When the (010) surface of BaAg2VS4 (I222) (3.5 Å film) is calculated with EV93, the magnetic moment is 0.12 μ_B/atom. We ran HISS on a Pt$_{4}$NiAg(101) slab (P4/mmm) (10.7 Å film) and found that its magnetic moment is 0.33 μ_B/atom. When Ta$_{4}$CoRu$_{7}$Al$_{4}$ (P$\bar{4}$3m) is calculated with DFT-HSE06, the magnetic moment is 0.06 μ_B/atom. When a Pt$_{3}$Ni$_{4}$(010) slab (Immm) (3.6 Å film) is calculated with DFT-r2SCAN, the magnetic moment is 0.73 μ_B/atom. We ran DFT-HSE06 on TiNi$_{3}$Al$_{4}$ (I4/mmm) and found that its magnetic moment is 0.25 μ_B/atom. We ran r2SCAN+rVV10 on a 2D sheet of HfCrS$_{2}$Te$_{2}$ (P2/m) (1 layer) and found that its magnetic moment is 0.44 μ_B/atom. We ran r2SCAN+rVV10 on RbKMnF$_{6}$ (F$\bar{4}$3m) and found that its magnetic moment is 0.33 μ_B/atom. We ran DFT (LDA) on a Ti$_{4}$CoAl$_{3}$(010) slab (Cm) (4.5 Å film) and found that its magnetic moment is 0.16 μ_B/atom. When Ni$_{7}$Li$_{4}$Cu (Pm) is calculated with DFT-PBEsol, the magnetic moment is 0.18 μ_B/atom. We ran HSEsol on a thin (001)-oriented layer of AgNiO$_{2}$ (about 7 Å thick (on the ordered crystal's own axes)) and found that its magnetic moment is 0.25 μ_B/atom. We ran DFT-PBEsol on a Cu3Au-type MnPt$_{3}$(311) slab (3.5 Å film) and found that its magnetic moment is 1.09 μ_B/atom. When a RbCoBiCl$_{6}$(11$\bar{2}$0) slab (P312) (10.0 Å film) is calculated with DFT-r2SCAN, the magnetic moment is 0.33 μ_B/atom. We ran DFT-r2SCAN on a UNi$_{2}$P$_{2}$(100) slab (I4/mmm) (7.4 Å film) (remark: doubtful: the cell isn't fully relaxed) and found that its magnetic moment is 0.52 μ_B/atom. We ran PBEsol+SOC on a Fe$_{5}$AlSi$_{4}$(101) slab (P4/mmm) (5.4 Å film) and found that its magnetic moment is 0.49 μ_B/atom. When a MnFeAl$_{2}$(100) slab (I$\bar{4}$m2) (7.2 Å film) is calculated with DFT-HSE06, the magnetic moment is 1.52 μ_B/atom. When the (110) surface of Y2NiF8 (C2/m) (16.5 Å film) is calculated with r2SCAN+rVV10, the magnetic moment is 0.18 μ_B/atom. When a thin (10$\bar{1}$0)-oriented layer of Mo$_{2}$Zn (about 12 Å thick ({211} on the underlying cubic axes), with Nb for the outermost Mo) is calculated with DFT-HSE06, the magnetic moment is 0.07 μ_B/atom. When Mn$_{4}$Ru$_{4}$Rh$_{4}$SiGe$_{3}$ (P$\bar{4}$3m) is calculated with DFT-PBEsol, the magnetic moment is 1.00 μ_B/atom. When the (001) surface of Fe2Pd8Au (C2/m) (11.8 Å film) is calculated with DFT-HSE06, the magnetic moment is 0.87 μ_B/atom. When Co3Si (I4/mmm) is calculated with DFT-HSE06, the magnetic moment is 1.24 μ_B/atom. We ran DFT-PBEsol on the (10-11) surface of Nb6Mn7 (R-3m) (12.4 Å film) and found that its magnetic moment is 0.21 μ_B/atom. When ScMnGe (P4/nmm) is calculated with DFT (LDA), the magnetic moment is 0.67 μ_B/atom. We ran HISS on a MnFe$_{3}$Co(100) slab (Imm2) (3.6 Å film) and found that its magnetic moment is 3.03 μ_B/atom. When a Fe$_{2}$Pd$_{8}$Ag(100) slab (C2/m) (13.2 Å film) is calculated with DFT-PBEsol, the magnetic moment is 0.82 μ_B/atom. We ran HISS on a Mn$_{2}$Fe$_{5}$Al(100) slab (I4/mmm) (5.8 Å film) and found that its magnetic moment is 2.72 μ_B/atom. When Fe$_{2}$CoPt$_{2}$Ni (P4mm) is calculated with DFT-PBEsol, the magnetic moment is 1.47 μ_B/atom. When YFeB (P4/nmm) is calculated with DFT-HSE06, the magnetic moment is 0.57 μ_B/atom. We ran HISS on LiCrGe$_{2}$O$_{6}$ (C2/c) and found that its magnetic moment is 0.30 μ_B/atom. When TaTiMn$_{4}$Al$_{2}$ (P4/mmm) is calculated with TM (remark: doubtful), the magnetic moment is 0.62 μ_B/atom. We ran DFT-HSE06 on MgYLuNi9 (R3m) (remark: doubtful) and found that its magnetic moment is 0.28 μ_B/atom. We ran DFT-PBEsol on HfTiMnRu (F$\bar{4}$3m) and found that its magnetic moment is 0.07 μ_B/atom. When PaCl4 (I41/amd) is calculated with DFT-r2SCAN, the magnetic moment is 0.20 μ_B/atom.